Calculated properties

compound & space group & method & result \\
\hline
RbKNaTe3 & Amm2 & r²SCAN+rVV10 & density 3.66 g/cm³; energy above competing phases 68 meV/atom; cohesive energy 2.65 eV/atom \\
As4Te3 & R-3m, No. 166 & r²SCAN+rVV10 & density 6.63 g/cm³; energy above competing phases 132 meV/atom; cohesive energy 2.70 eV/atom; states at Fermi level 0.41 per eV per atom \\